Simulation summary

PtBaSi3 (I4mm, tetragonal), -3% biaxial strain parallel to (001) by rMS-RPBEl -> N(E) within ~0.2 eV of EF 0.292 states/eV per atom, strain energy 22.59 meV atom⁻¹, average in-plane stress (σxx + σyy)/2 (tensile > 0) -6.324 GPa
dinickel boride (Ni2B) (I4/mcm, tetragonal) by BLYP -> N(E) within ~0.2 eV of EF 0.605 states/eV per atom
SnPt2Sc (Cmcm, orthorhombic) by HSE03 (remark: doubtful) -> N(E) within ~0.2 eV of EF 0.273 states/eV per atom
rutile vanadium dioxide (P4_2/mnm, tetragonal), sheared by +2.4% between the [110] and [001] axes by MS-PBEl -> N(E) within ~0.2 eV of EF 0.423 states/eV per atom, spin polarisation near the Fermi level 100 %, maximum site-projected spin moment 1.129 μB
PtPd3CoAl5 (Pmm2, orthorhombic) by PBEsol -> N(E) within ~0.2 eV of EF 0.386 states/eV per atom, spin polarisation near the Fermi level -0.31 %, maximum site-projected spin moment 0.470 μB
CaBe2Ge2-type Ir2YSi2 by LDA -> N(E) within ~0.2 eV of EF 0.509 states/eV per atom
Au5CaSi2 (Immm, orthorhombic), +1% strain along [010], no Poisson relaxation by r2SCAN+SOC -> N(E) within ~0.2 eV of EF 0.303 states/eV per atom
Mn2Ba2O5 (P4/mmm, tetragonal) by SCAN (remark: not the ground state) -> N(E) within ~0.2 eV of EF 0.210 states/eV per atom, spin polarisation near the Fermi level 92.35 %, maximum site-projected spin moment 3.668 μB
Zn5NiPdSr (Imm2, orthorhombic) by AM05 -> N(E) within ~0.2 eV of EF 0.461 states/eV per atom
palladosilicide (palladium silicide) by AM05 -> N(E) within ~0.2 eV of EF 0.205 states/eV per atom
Sn4Ni2Pt (R-3m, rhombohedral) by r²SCAN -> N(E) within ~0.2 eV of EF 0.324 states/eV per atom
Sn3Mg4 (Immm, orthorhombic), sheared by +3.6% between the [100] and [010] axes by r²SCAN -> N(E) within ~0.2 eV of EF 0.371 states/eV per atom, strain energy 1.244 meV atom⁻¹, shear component of the stress tensor 0.447 GPa